{"compound": "alpha-B2O3", "space_group": "P3121", "method": "r2SCAN+U", "modulus of rigidity (G) [GPa]": 50, "Young's modulus E [GPa]": 113, "experiment": "B2O3 (amorphous): Young's modulus 17.4 GPa (293 K); B2O3 (amorphous, glass): shear modulus 6.7 GPa (ultrasonic)"}
{"compound": "rhombohedral BaAl2O7B2", "space_group": "R32", "method": "rev-vdW-DF2", "cell volume per atom [A^3/atom]": 15.0}
{"compound": "tetragonal Sr2SbCl", "space_group": "I41/amd", "method": "r2SCAN", "modulus of rigidity (G) [GPa]": 18, "Young's modulus E [GPa]": 45}
{"compound": "GdNi7O12", "space_group": "Im-3", "method": "r2SCAN", "volumetric mass density [g/cm³]": 6.87, "crystal binding energy relative to isolated atoms [eV atom⁻¹]": 4.92, "total DOS at the Fermi energy [per eV per atom]": 0.15}
{"compound": "lead-tin yellow type I (SnPb2O4)", "space_group": "P42/mbc", "method": "Boltzmann equation in r2SCAN", "coherence fraction κC/(κP + κC) at room temperature from r2SCAN BTE calculations [%]": 9.00, "max-to-min anisotropy ratio of the phonon thermal conductivity at room temperature from r²SCAN BTE calculations": 1.89, "300 K lattice thermal conductivity (LTC) in the lowest-κ direction from r2SCAN Boltzmann transport calculations [W/mK]": 2.55, "average frequency-normalised phonon linewidth at room temperature (Boltzmann transport, r2SCAN) [%]": 2.40, "average κL at room temperature (BTE, r2SCAN) [W/mK]": 3.30}
{"compound": "orthorhombic NbTiB2", "space_group": "Amm2", "method": "r2SCAN", "r.m.s. velocity on the Fermi surface [10⁵ m/s]": 4.88}
{"compound": "AlHoO3 perovskite", "system": "(120) face", "method": "r2SCAN+rVV10", "surface energy [J/m2]": 2.17}
{"compound": "monoclinic Ta2FeMg2O8", "space_group": "C2/c", "system": "temperature: 300, mass of: Ta, mass: 92.9", "method": "Boltzmann equation in r2SCAN+U, with Ta's mass set to 92.9", "remark": "without scattering by spins", "orientation-averaged phonon thermal conductivity at room temperature from the Boltzmann transport equation using r²SCAN+U and a modified mass for one element [W/mK]": 5.12, "κL along the highest-κL direction with one element's mass modified (BTE, r²SCAN+U, 300 K) [W/mK]": 6.25, "lowest directional κL at room temperature (r2SCAN+U, phonon BTE, one element's mass altered) [W/mK]": 4.18, "ratio of highest to lowest directional lattice thermal conductivity at room temperature from the Boltzmann transport equation with r2SCAN+U and a modified atomic mass for one element": 1.50, "average κL without isotope scattering at room temperature (r2SCAN+U BTE, one element's mass changed) [W/mK]": 5.14, "lattice thermal conductivity along the a axis at room temperature from the Boltzmann transport equation using r²SCAN+U, with the mass of one element altered [W/mK]": 4.37}